Q: What does r2SCAN give for NiPd6Zn (space group P4/mmm, #123) (remark: metallic, and in good metals electrons carry most of the heat)?
A: The Pugh ratio (K/G) is 3.57, the compressional wave velocity is 4.67 km s⁻¹, the S-wave velocity VS is 2.11 km s⁻¹, the Debye sound velocity vD is 2.38 km s⁻¹, the TD is 292 K and the minimum lattice thermal conductivity κ_min is 0.84 W m⁻¹ K⁻¹.

Q: What does r2SCAN give for W7Mo5 (space group Cmmm, #65)?
A: The Fermi-level density of states g(EF) in the presence of SOC is 0.44 per eV per atom.

Task: estimate the r²SCAN+U result for TlNiAtO6 (space group P312).
Answer: At 6p orbital occupancy per atom 1.6, centroid of the occupied At 6p PDOS (EF = 0) -6.00 eV, O 2p orbital occupancy per atom 4.9 and centroid of the occupied O 2p PDOS (EF = 0) -2.80 eV

Task: estimate the r²SCAN+rVV10 result for C5N5S3Cl (space group P21/c).
Answer: E_form 0.3 eV atom⁻¹